Simulation summary

With optB88-vdW//rev-vdW-DF2, we obtain for chlorine adatom layer on the silicon-terminated Mo3Si(110) surface (surface cell area 1.35 nm²) (remark: not checked against measurements; the surface itself rearranges; at best metastable in rev-vdW-DF2; may be far too high, as forms that rebuild the surface were set aside) a mean energy of formation per adsorbate from Cl2(g) at 13.3 per nm² of -1.39 eV.

With r²SCAN+rVV10//rev-vdW-DF2, we obtain for an adlayer of HfCp on Hf/N-terminated HfN(100) (surface cell area 1.03 nm²) (remark: not checked against measurements; may be too high, as it was run without spin) an average formation energy per adsorbate at a coverage of 3.9 nm⁻², relative to bulk Hf and gas-phase CH4 and H2 of 4.49 eV.

Calculations on oxygen adatom layer on the aluminum-terminated Al3Ti(110) surface (surface cell area 1.4 nm²) with r²SCAN+rVV10//rev-vdW-DF2 (remark: not checked against measurements; the surface itself rearranges; lies above a mixture of thinner and denser layers in rev-vdW-DF2; may be too high, as it was run without spin; may be far too high, as forms that rebuild the surface were set aside) yield a mean energy of formation per adsorbate from O2(g) at 12.9 per nm² of -4.52 eV, a mean energy of formation per adsorbate from O2(g) at 15.0 per nm² of -4.53 eV and a mean energy of formation per adsorbate from O2(g) at 17.1 per nm² of -4.57 eV.

With RPBE//rev-vdW-DF2, we obtain for an acac overlayer on the (110) face of molybdenum (1.75 nm² cell, acac: acetylacetonate) (remark: not checked against measurements; a forced packing, past saturation) an integral formation energy per adsorbate at 3.4 nm⁻² coverage, vs. CH4(g), H2O(g) and H2(g) of 5.89 eV, an integral formation energy per adsorbate at 4.0 nm⁻² coverage, vs. CH4(g), H2O(g) and H2(g) of 6.54 eV and an integral formation energy per adsorbate at 4.6 nm⁻² coverage, vs. CH4(g), H2O(g) and H2(g) of 6.94 eV.

Calculations on an adlayer of IrCp on Ir(111) (surface cell area 1.03 nm²) with RPBE//rev-vdW-DF2 (remark: not checked against measurements) yield an average formation energy per adsorbate at a coverage of 1.0 nm⁻², relative to bulk Ir and gas-phase CH4 and H2 of 6.06 eV, an average formation energy per adsorbate at a coverage of 1.9 nm⁻², relative to bulk Ir and gas-phase CH4 and H2 of 6.40 eV, an average formation energy per adsorbate at a coverage of 2.9 nm⁻², relative to bulk Ir and gas-phase CH4 and H2 of 6.64 eV and an average formation energy per adsorbate at a coverage of 3.9 nm⁻², relative to bulk Ir and gas-phase CH4 and H2 of 7.01 eV.

With r²SCAN+rVV10//rev-vdW-DF2, we obtain for ruthenium adatom layer on the aluminum-terminated RuAl(100) surface (surface cell area 1.07 nm²) (remark: not checked against measurements) a mean formation energy per adsorbate at 0.9 per nm², against Ru(s) of 1.83 eV.

Calculations on an acac overlayer on the (0001) face of ruthenium (1.02 nm² cell, acac: acetylacetonate) with r²SCAN+rVV10//rev-vdW-DF2 (remark: not checked against measurements; a forced packing, past saturation) yield an integral formation energy per adsorbate at 5.9 nm⁻² coverage, vs. CH4(g), H2O(g) and H2(g) of 5.84 eV.

Calculations on an adlayer of SiCl on Ru/Si-terminated CsCl-type RuSi(110) (0.97 nm² cell) with RPBE//rev-vdW-DF2 (remark: not checked against measurements) yield an integral formation energy per adsorbate at 1.0 nm⁻² coverage, vs. SiH4(g), HCl(g) and H2(g) of -1.06 eV, an integral formation energy per adsorbate at 3.1 nm⁻² coverage, vs. SiH4(g), HCl(g) and H2(g) of -1.04 eV, an integral formation energy per adsorbate at 4.1 nm⁻² coverage, vs. SiH4(g), HCl(g) and H2(g) of -0.95 eV, an integral formation energy per adsorbate at 5.1 nm⁻² coverage, vs. SiH4(g), HCl(g) and H2(g) of -0.90 eV, an integral formation energy per adsorbate at 6.2 nm⁻² coverage, vs. SiH4(g), HCl(g) and H2(g) of -0.89 eV and an integral formation energy per adsorbate at 7.2 nm⁻² coverage, vs. SiH4(g), HCl(g) and H2(g) of -0.81 eV.

With r²SCAN+rVV10//rev-vdW-DF2, we obtain for an adlayer of MeCp on Rh(211) (1.07 nm² cell) (remark: not checked against measurements; a forced packing, past saturation; the slab's lower magnetic state isn't used) a ΔE_f per adsorbate at 3.7 nm^-2 vs. CH4(g) and H2(g), mean of 5.53 eV, a ΔE_f per adsorbate at 4.7 nm^-2 vs. CH4(g) and H2(g), mean of 6.26 eV and a ΔE_f per adsorbate at 5.6 nm^-2 vs. CH4(g) and H2(g), mean of 6.70 eV.

With rev-vdW-DF2, we obtain for an adlayer of CH3C on Co/Si-terminated CoSi2(110) (1.21 nm² cell) (remark: not checked against measurements) a ΔE_f per adsorbate at 0.8 nm^-2 vs. CH4(g) and H2(g), mean of 1.62 eV, a ΔE_f per adsorbate at 3.3 nm^-2 vs. CH4(g) and H2(g), mean of 1.81 eV, a ΔE_f per adsorbate at 4.9 nm^-2 vs. CH4(g) and H2(g), mean of 1.87 eV and a ΔE_f per adsorbate at 6.6 nm^-2 vs. CH4(g) and H2(g), mean of 1.91 eV.

With RPBE//rev-vdW-DF2, we obtain for the OH adlayer on the Si-terminated ZrSi2(021) surface (c < a < b) (surface cell area 0.92 nm²) (remark: not checked against measurements; the surface itself rearranges) a ΔE_f per adsorbate at 8.7 nm^-2 vs. H2O(g) and H2(g), mean of -0.77 eV.

With optB88-vdW//rev-vdW-DF2, we obtain for adsorbed layer of B atoms on Ni(111) (surface cell area 0.85 nm²) (remark: not checked against measurements; the surface itself rearranges; lies above a mixture of thinner and denser layers in rev-vdW-DF2; may be far too high, as forms that rebuild the surface were set aside) a ΔE_f per adsorbate at 9.4 nm^-2 vs. BH3(g) and H2(g), mean of -1.15 eV.

Calculations on an adsorbed layer of CN on Al-terminated Al3Ta(110) (surface cell area 1.4 nm²) with rev-vdW-DF2 (remark: not checked against measurements; the surface itself rearranges; at best metastable in rev-vdW-DF2; may be far too high, as forms that rebuild the surface were set aside) yield an integral formation energy per adsorbate at 9.3 nm⁻² coverage, vs. CH4(g), NH3(g) and H2(g) of 2.36 eV.

With optB88-vdW//rev-vdW-DF2, we obtain for Cl-adatom-covered hexagonal MoSi2(10-11) (Si-terminated) (surface cell area 1.07 nm²) (remark: not checked against measurements) a mean energy of formation per adsorbate from Cl2(g) at 0.9 per nm² of -2.21 eV and a mean energy of formation per adsorbate from Cl2(g) at 3.7 per nm² of -2.03 eV.

With r²SCAN+rVV10//rev-vdW-DF2, we obtain for the SiH* adlayer on Ni–Si-terminated NiSi(010) (cell axes b < a < c) (surface cell area 1.16 nm²) (remark: not checked against measurements; a forced packing, past saturation) a ΔE_f per adsorbate at 14.7 nm^-2 vs. SiH4(g) and H2(g), mean of -0.22 eV.

With r²SCAN+rVV10//rev-vdW-DF2, we obtain for an adlayer of atomic Cl on Si-terminated MnP-type RhSi(011) (axes b < a < c) (1.58 nm² cell) (remark: not checked against measurements) a mean energy of formation per adsorbate from Cl2(g) at 8.8 per nm² of -2.00 eV and a mean energy of formation per adsorbate from Cl2(g) at 10.1 per nm² of -1.94 eV.

Calculations on an adlayer of C2H5 on Al/Sc-terminated Al3Sc(111) (1.16 nm² cell) with r²SCAN+rVV10//rev-vdW-DF2 (remark: not checked against measurements; at best metastable in rev-vdW-DF2; a forced packing, past saturation) yield a ΔE_f per adsorbate at 12.1 nm^-2 vs. CH4(g) and H2(g), mean of 3.00 eV.

With RPBE//rev-vdW-DF2, we obtain for CHC* on Al/Rh-terminated RhAl(110) (surface cell area 1.01 nm²) (remark: not checked against measurements; the surface itself rearranges; lies above a mixture of thinner and denser layers in rev-vdW-DF2) a ΔE_f per adsorbate at 9.9 nm^-2 vs. CH4(g) and H2(g), mean of 4.82 eV.

With RPBE//rev-vdW-DF2, we obtain for the CN adlayer on the Si-terminated TiSi(210) surface (b < c < a) (surface cell area 0.97 nm²) (remark: not checked against measurements) an integral formation energy per adsorbate at 9.2 nm⁻² coverage, vs. CH4(g), NH3(g) and H2(g) of 3.32 eV.

Calculations on an adlayer of atomic Cl on Si-terminated HfSi(210) (axes b < c < a) (1.07 nm² cell) with RPBE//rev-vdW-DF2 (remark: not checked against measurements; the surface itself rearranges) yield a mean energy of formation per adsorbate from Cl2(g) at 9.4 per nm² of -1.52 eV.

With optB88-vdW//rev-vdW-DF2, we obtain for an adlayer of dmap on Ni-terminated δ-Ni2Si(100) (axes b < a < c) (1.57 nm² cell, dmap: 1-dimethylamino-2-propoxide) (remark: not checked against measurements; a forced packing, past saturation) an adlayer formation energy per adsorbate at 3.8 nm⁻², from CH4(g), H2O(g), NH3(g) and H2(g) of 3.81 eV.

With r²SCAN+rVV10//rev-vdW-DF2, we obtain for an adlayer of EtCp on Al/Ir-terminated IrAl(110) (surface cell area 1.02 nm²) (remark: not checked against measurements) a ΔE_f per adsorbate at 1.0 nm^-2 vs. CH4(g) and H2(g), mean of 6.40 eV, a ΔE_f per adsorbate at 2.0 nm^-2 vs. CH4(g) and H2(g), mean of 6.34 eV, a ΔE_f per adsorbate at 2.9 nm^-2 vs. CH4(g) and H2(g), mean of 6.72 eV and a ΔE_f per adsorbate at 3.9 nm^-2 vs. CH4(g) and H2(g), mean of 6.92 eV.

Calculations on an adsorbed NH layer on N-terminated ε-phase TaN(10-11) (surface cell area 1.12 nm²) with rev-vdW-DF2 (remark: not checked against measurements; the surface itself rearranges; a forced packing, past saturation) yield a ΔE_f per adsorbate at 16.1 nm^-2 vs. NH3(g) and H2(g), mean of 0.54 eV and a ΔE_f per adsorbate at 17.0 nm^-2 vs. NH3(g) and H2(g), mean of 0.65 eV.

Calculations on atomic H adlayer on N/Ti-terminated TiN(100) (surface cell area 1.07 nm²) with RPBE//rev-vdW-DF2 (remark: not checked against measurements; at best metastable in rev-vdW-DF2) yield a mean energy of formation per adsorbate from H2(g) at 13.0 per nm² of 0.55 eV, a mean energy of formation per adsorbate from H2(g) at 20.5 per nm² of 0.64 eV and a mean energy of formation per adsorbate from H2(g) at 22.4 per nm² of 0.65 eV.